1. O vacancy decorated with NH near the interface of amorphous HfO$_2$ on amorphous In$_2$O$_3$, 2.4 Å deep in a-In$_2$O$_3$, measured from interface 1: TASK (remark: one site in one model; shallow levels aren't counted; the passivant doesn't stay bonded at the defect; includes a wider rearrangement of the stack; its depth differs with its charge) stable charge state at the VBM of amorphous In$_2$O$_3$ 4 e, equilibrium charge state at E$_F$ = E$_C$ in a-In$_2$O$_3$ 0.00 e